{"compound": "monoclinic hafnia", "system": "F_O-Sn_Hf, charge 0, spin 1/2, on the O site with 3 Hf at a mean 2.08 Å, about C1 symmetry, nucleus: O with 3 Hf at 2.12 to 2.22 Å and 1 Sn at 2.32 Å, 2.32 Å from the atom with the most spin", "method": "DFT-HSE06", "remark": "this charge is never the stable one", "isotropic hyperfine interaction with the oxygen-17 nucleus [MHz]": -49.8, "¹⁷O dipolar hyperfine coupling T (A∥ = a_iso + 2T) [MHz]": -8.99, "¹⁷O quadrupole coupling constant [MHz]": -0.71, "asymmetry parameter of the electric-field-gradient (EFG) tensor": 0.84, "Voronoi atomic spin population ρ [electrons]": 0.068, "integrated s spin density inside the atomic PAW sphere [electrons]": 0.006}
{"compound": "β-Si3N4(10-10) slab terminated by 4.5 NH2 and 4.5 NH per square nanometer of surface", "system": "Al atom (bonded to 3 Cl, and to 2 N of the surface) of intact adsorbed AlCl3, adsorbed at a surface density of 0.76 × 10¹⁴ per cm²", "method": "r2SCAN ΔSCF on r2SCAN+rVV10 geometries", "remark": "not checked against measurements", "Al 2p3/2 binding energy shift relative to Al bonded to 3 Cl in gas-phase AlCl3 [eV]": -3.82, "Al 2p3/2 XPS shift due to initial-state effects, relative to Al with 3 bonded Cl neighbors in AlCl3 vapor [eV]": -2.54, "Al 2p3/2 BE shift due to final-state effects, referenced to Al with 3 bonded Cl neighbors in AlCl3 vapor [eV]": -1.28}
{"compound": "zinc-blende GaSb", "space_group": "F-43m", "system": "vanadium (V, which isn't a vacancy) on Ga's site, net spin 2 μB at charge 0 and 3 μB at charge -1", "method": "DFT-r2SCAN", "remark": "one charge would lose its carrier to a band; such values missed their lab check", "luminescence band width at 0 K for capture of a hole by the defect with charge -1 [eV]": 0.08}
{"compound": "(101) face of alpha-cristobalite (SiO2) bearing 4.9 OCH3 groups per square nanometer", "system": "reacted AlMe3 (split into C2H6Al (on O) and C2H6 (with CH3 from the slab, with no bond to the surface)), adsorbed at a surface density of 0.61 × 10¹⁴ per cm²", "method": "r2SCAN on r2SCAN+rVV10 geometries", "remark": "other products may be lower", "E_vac(with adsorbate) − E_vac(without adsorbate) [eV]": 0.31}
{"compound": "interstitial Mo in amorphous ZrO2", "system": "charge state +6, EF at midgap, averaged over the lowest-energy site of each cell", "method": "r2SCAN+rVV10 on r2SCAN geometries", "remark": "not checked against measurements; a learned potential made the glass", "dissolution energy relative to bulk Mo [eV]": 0.51, "solution energy with a gas-phase Mo atom as reference [eV]": -5.48}
{"compound": "OH⁻-induced rupture of the Si–Si bond in the model silicon cluster SiH3-SiH3 in water", "system": "extra explicit waters: 6, etchant: 1 M, mechanism: associative", "method": "DLPNO-CCSD(T)/CBS//B3LYP-D4 plus ωB97M-V/SMD solvation", "remark": "this method missed its lab check", "Gibbs energy change ΔG for forming the prereaction complex from the separated reactants at 25 °C [kJ mol⁻¹]": 27.9, "relative Gibbs energy of TS1 (Si-O bond forming and H transfer, 25 °C, separated reactants taken as zero) [kJ mol⁻¹]": 53.6, "free-energy difference at 25 °C (first intermediate, an adduct, minus separated reactants) [kJ mol⁻¹]": 45.8, "G(TS2) − G(separated reactants) for the Si–Si bond-breaking step at 25 °C [kJ mol⁻¹]": 49.5, "ΔG(separated reactants → Int2) at 25 °C, with the bond cleaved and a new substituent on the central atom [kJ mol⁻¹]": 31.6, "ΔG‡ for H transfer via TS3 measured from the separated reactants at 25 °C [kJ mol⁻¹]": 33.4}
{"compound": "a-InZnO (In:Zn = 1:3)", "system": "Zn atom (bonded to 4 O at 1.96 to 2.01 Å), quenched structure 5, no defects", "method": "r2SCAN with semicore states", "remark": "such values missed their lab check; a learned potential made the glass", "⁶⁷Zn C_Q [MHz]": 20.4}
{"compound": "Si(100)-(2×1) with every dimer capped by one OH and one H, the OH groups aligned on one side of the row", "system": "C atom (in a molecule with no bond to the surface; bonded to 3 H and N; one of 6 alike) of intact adsorbed HfCp(NMe2)3, adsorbed at a surface density of 0.85 × 10¹⁴ per cm²", "method": "PBEsol ΔSCF on r2SCAN+rVV10 geometries", "remark": "not checked against measurements; the surface is metastable, as it has a lower form", "C 1s binding energy shift vs. C bound to 3 H and N in HfCp(NMe2)3 vapor [eV]": -0.39}
{"compound": "non-crystalline In2O3", "system": "O atom (bonded to 3 In; 2.79 Å from the defect) at an O vacancy holding two H (charge 0; as two H on metals; the missing O was bonded to 4 In; nearest metals In at 2.1 Å, In at 2.2 Å, In at 2.4 Å, In at 2.9 Å and In at 3.9 Å)", "method": "DFT-r2SCAN", "remark": "such values missed their lab check; a learned potential made the glass", "¹⁷O quadrupole coupling constant (C_Q) [MHz]": 5.12, "EFG tensor asymmetry": 0.87}
{"compound": "clean Mo(110)", "system": "band of the C-H stretch of CH3 bonded to three Mo (one mode per cell) at the reacting site after the step GaMe3 → GaMe2* + Me*, cell area 1.1 nm²", "method": "DFT-PBEsol", "remark": "the product may have lower forms", "mean length of the bonds involved in the stretch [Å]": 1.134}
{"compound": "gas-phase dissociation Hf(NMe2)4⁺ → Hf(NMe2)3 + NMe2⁺ (rearranged)", "method": "ωB97M-V//ωB97X-D3(BJ)", "remark": "not checked against measurements", "dissociation energy D_0 [eV]": 2.96}
{"compound": "the reaction Rh(cyclo[C(CHCH3)CHCHCHCH])(chd)* → Rh(chd)* + cyclo[C(CHCH3)CHCHCHCH]* on Rh(111)", "system": "chd: 1,3-cyclohexadiene", "method": "harmonic transition-state theory on r2SCAN+rVV10//rev-vdW-DF2", "remark": "the same calculation in rev-vdW-DF2 missed its lab check on barriers; an adsorbate's ring lies on the surface, and has nearly left its metal; the slab's lower magnetic state isn't used", "log10(k1/s⁻¹), forward step, T = 200 °C": 6.9, "log10(k1/s⁻¹), forward step, T = 300 °C": 8.1, "log10(k1/s⁻¹), forward step, T = 400 °C": 8.9}